[derived from first-order quasi-harmonic phonons in HSE06 (with r2SCAN's k-mesh correction)] CN [Pnnm, No. 58]: HSE06 thermoelastic relaxation strength Δ at 300 K = 1.29 parts per thousand
[r2SCAN] Cu₁₃Mn₃ [Im-3m, No. 229]: rigidity modulus = 51 GPa, elastic modulus = 137 GPa
[r2SCAN+rVV10] ordered Ga₀.₂₅Al₀.₇₅ [Pm-3m, No. 221]: K0 = 84 GPa
[Boltzmann equation in r2SCAN] CrO₆Sc₃ [R-3, No. 148] (remark: without scattering by spins): ratio of maximum to minimum directional lattice thermal conductivity at 300 K from the Boltzmann transport equation with the r2SCAN functional = 1.13, 300 K lattice thermal conductivity (LTC) in the lowest-κ direction from r2SCAN Boltzmann transport calculations = 17.34 W/mK, BTE-calculated mean phonon thermal conductivity κph at 300 K using the r²SCAN functional = 18.79 W/mK, r²SCAN κl,avg at T = 300 K and grain size d = 20 nm = 6.11 W/mK
[r2SCAN] In6Sn [R-3], (11-20) surface: workfunction = 3.96 eV
[HSE06] Lu₆O₁₂U [R-3, No. 148], temperature: 300: κL,c (300 K, BTE, HSE06) = 6.46 W/mK
[HSE06] Ca₂S₅Zn₃ [I-4m2, No. 119]: E_f = -1.34 eV atom⁻¹
[r2SCAN+rVV10] Y2Ge [Pnma]: site magnetic moment (max.) = 0.40 μB, μ_0M_s = 0.28 T, absolute DOS spin polarization at EF = 7 %, energy of the lowest non-ferromagnetic order relative to the ferromagnetic state = 20 meV per magnetic atom
[AMSET (on HSE06's bands)] B₂C₆Ca [Fmm2, No. 42]: μn (photodiode) = 326.3 cm²/Vs, hole mobility in the photodiode = 311.3 cm²/Vs
[r2SCAN] Ba₃Zn₄ [Cmcm, No. 63]: rigidity modulus = 7 GPa, elastic modulus = 18 GPa
[r2SCAN] Ag₂GeS₃ [Cc, No. 9], (010) facet: specific surface energy = 0.36 J m⁻²
[r2SCAN] Tb6ErTe8 [Fm-3m], (100) surface: specific surface energy = 0.45 J m⁻²
[r2SCAN] full-Heusler Fe₂SiTi: a-axis lattice thermal conductivity at 300 K (r2SCAN, phonon BTE) = 78.45 W/mK, phonon thermal conductivity along b at 300 K from r²SCAN Boltzmann transport calculations = 78.45 W/mK, lattice thermal conductivity along the c axis at 300 K (BTE, r2SCAN) = 78.45 W/mK, phonon mean-free-path at a normalised accumulated thermal conductivity of 0.5 at 300 K (Peierls–Boltzmann equation, r²SCAN) = 55.4 nm, average lattice thermal conductivity κL at 300 K without isotope scattering (Boltzmann transport equation, r2SCAN) = 99.00 W/mK, Γ_4ph/Γ_total of heat-carrying phonons at 300 K (r2SCAN, BTE) = 7.0 %
[r2SCAN] BiTi₆Tl [Pm-3, No. 200], (210) facet: specific surface energy = 1.54 J m⁻²
[Ziman's formula (on r2SCAN's electron-phonon coupling, with PBEsol's spin-orbit correction)] A15 V3Sb [Pm-3n]: phonon-limited TCR at 300 K (r2SCAN, including any SOC correction) = 0.391 % per K
[r2SCAN] La₂O₄Pt [Cmce, No. 64]: rigidity modulus = 30 GPa, elastic modulus = 85 GPa
[r2SCAN] C₃Nb₂Zr [P-3m1, No. 164], spin-orbit: if heavy: r2SCAN logarithmically averaged phonon energy ħω_log, with the spin-orbit coupling correction if any = 29.0 meV, r2SCAN London penetration depth λL in the clean limit, including any SOC correction = 48 nm, ξ0 (clean limit, r2SCAN + any SOC correction) = 66 nm, r2SCAN Fermi-surface spread of the superconducting gap Δk, including any spin-orbit correction = 20 %, λ × mean-squared phonon energy from r2SCAN (SOC correction included, if any) = 1233 meV²
[r2SCAN] ThCr2Si2-type As₂Rh₂Sr: highest zone-centre vibrational wavenumber excluding the longitudinal-optical (LO) shift = 242 cm^-1, frequency of the lowest-lying optical mode = 94 cm^-1, vibrational frequency of strontium moving in phase with its own copies = 90.1 cm^-1
[AMSET without the carriers' screening of phonons (r2SCAN's bands fitted to HSE06's, with spin-orbit coupling)] BeMgP₄Sn₂ [I-4, No. 82]: maximum n-type power factor along the best axis at 600 K (AMSET) = 53.7 μW/(cm K²), electrical conductivity at an electron concentration of 10¹⁹ cm⁻³ and 600 K (AMSET) = 92 S/cm, electron mobility at n = 10¹⁹ cm⁻³ and 600 K (AMSET) = 57 cm²/Vs
[r2SCAN] B₂PrRu₃ [P6/mmm, No. 191] (remark: 4f moments left out): magnetic moment per atom = 0.00 μ_B/atom
[HSE06] MoO₁₂Pr₆ [R-3, No. 148] (remark: 4f levels left out): calculated smallest direct gap = 3.56 eV
[r2SCAN+rVV10] B1 SrTe: a-axis lattice thermal conductivity at 300 K (r2SCAN, phonon BTE) = 11.19 W/mK, phonon thermal conductivity along b at 300 K from r²SCAN Boltzmann transport calculations = 11.19 W/mK, lattice thermal conductivity along the c axis at 300 K (BTE, r2SCAN) = 11.19 W/mK, phonon mean-free-path at a normalised accumulated thermal conductivity of 0.5 at 300 K (Peierls–Boltzmann equation, r²SCAN) = 33.8 nm, average lattice thermal conductivity κL at 300 K without isotope scattering (Boltzmann transport equation, r2SCAN) = 11.64 W/mK, Γ_4ph/Γ_total of heat-carrying phonons at 300 K (r2SCAN, BTE) = 16.2 %
[r2SCAN] SY₂Zn [Cmcm, No. 63]: ρ = 5.11 g cm⁻³, energy relative to competing phases = -4 meV/atom, cohesive energy (E_coh) = 4.51 eV atom⁻¹, Fermi-level density of states = 0.58 per eV per atom
[r2SCAN] FeIr4Al5 [P4/mmm]: K0 = 243 GPa